Simulation summary

CsMgH3 (R-3m) | vdW-DF-C09 (remark: doubtful: it includes the strain energy of another functional's geometry) | formation enthalpy -0.45 eV/atom
manganese nickel gold nitride Mn4NiAuN2 (P-6m2, #187), (11-20)-oriented surface, thickness t = 4.2 Å | DFT-PBEsol (remark: doubtful) | density of electronic states g(E) within roughly 0.2 eV on either side of the Fermi level 0.675 states/eV per atom | electron spin polarization in an energy window around E_F -32.62 % | largest local magnetic moment (spin contribution) 3.100 μB
intermetallic RuRhCoAl(11-20) surface (P3m1, #156), thickness t = 4.1 Å | HISS | calculated band gap E_g 0.00 eV
YCaSeS(11-20) surface (R3m, #160), thickness t = 4.0 Å | DFT-HSE06 | density of electronic states g(E) within roughly 0.2 eV on either side of the Fermi level 0.564 states/eV per atom
SiO2 (Fd-3m) | DFT-HSE06 | calculated band gap E_g 7.19 eV [measured: SiO2 (phase not stated): band gap 9.0 eV (indirect)]
intermetallic Nb5Pd4Au(110) surface (P4/mmm, #123), thickness t = 5.9 Å | r2SCAN+SOC (remark: doubtful: it includes the strain energy of another functional's geometry) | γ_surf 2.16 J/m2
PbHg2Mg2Ge3As8 (C2, #5) | DFT-r2SCAN | average distance between Pb and its 4 nearest neighbours 2.688 Å | average distance between Ge and its 4 nearest neighbours 2.456 Å
scandium silver silicide Sc2AgSi2 (P4/mbm, #127), Zr atom occupying a Sc lattice site (Zr_Sc), substitution level 1/12 | DFT-HSE06 | density of electronic states g(E) within roughly 0.4 eV on either side of the Fermi level 0.351 states/eV per atom
LaScRhSi2 (I-4m2), neutral Rh vacancy, 25-atom cell, from the pure elements | DFT-PBEsol | ΔE_f 2.73 eV
zirconium indium nitride Zr3InN (Cmcm, #63) | DFT-PBEsol | density of electronic states g(E) within roughly 0.4 eV on either side of the Fermi level 0.599 states/eV per atom
yttrium palladium arsenide Y2PdAs2 (P6_3mc, #186), (11-20)-oriented surface, thickness t = 8.5 Å | DFT-HSE06 | calculated band gap E_g 0.54 eV
barium strontium zinc oxide BaSrZn2O4 (Amm2, #38) | DFT-HSE06 | average distance between Sr and its 6 nearest neighbours 2.624 Å